| Crystal | Case | Method | Remark | Initial-state contribution to the Zn 1s binding energy shift from the average over Zn atoms in the defect-free film [eV] | Initial-state Zn 1s core-level binding energy shift relative to the same atom in the defect-free structure [eV] |
|---|---|---|---|---|---|
| amorphous InGaZnO4 | Zn atom (bonded to 4 O; 3.21 Å from the defect) at interstitial H (charge -1; as a hydroxyl; nearest metals Zn at 2.4 Å, Ga at 2.6 Å, In at 2.6 Å, In at 2.9 Å and Zn at 3.2 Å) | r2SCAN | not checked against measurements; a learned potential made the glass; it may ionize in a larger cell; metals trap two of the electrons, and in HSE06 such forms are almost never as stable as charge +1; includes a lasting rearrangement of the glass; without the cell's charged background, about 0.2 eV higher per unit of positive charge; with the core hole its sign may differ | -0.26 | -0.30 |